MgCdTe<sub>2</sub> [P3m1, No. 156]
functional: r2SCAN+rVV10
bulk modulus: 40 GPa

RbKAgSb [P21/m]
functional: r2SCAN+rVV10
mean electron mass: 0.41 electron masses

Sc<sub>2</sub>ZrPd<sub>4</sub>Si<sub>4</sub> [Immm, No. 71]
functional: r²SCAN
mean interband ε2 from 800 to 2500 nm: 25

CoV<sub>2</sub>Se<sub>4</sub> [C2/m, No. 12]
functional: HSE
computed band gap: 0.9 eV